First-principles data

Within scalar-relativistic ωB97M-V, the aluminum–titanium neutral-atom pair in isolation (lowest state found, impact parameter b = 0, vs. E_cm) (remark: not checked against measurements) is found to have a classical turning point at 1000 eV of 0.4283 angstrom and a classical turning point at 3000 eV of 0.2738 angstrom.